Computed values

compound  space group  method  mean effective mass of conduction electrons from one-shot GW [m₀]
Ag3SbSe4  Pmn21  G0W0 from r²SCAN, with spin-orbit coupling where it matters, averaged at 300 K, over all directions  0.162
InSbTe  Pnma  G0W0 from r²SCAN, with spin-orbit coupling where it matters, averaged at 300 K, over all directions  0.29
tin telluride  Pnma  G0W0 from r²SCAN, with spin-orbit coupling where it matters, averaged at 300 K, over all directions  0.188
orthorhombic Sr2Ge  Pnma  G0W0 from r²SCAN, with spin-orbit coupling where it matters, averaged at 300 K, over all directions  0.302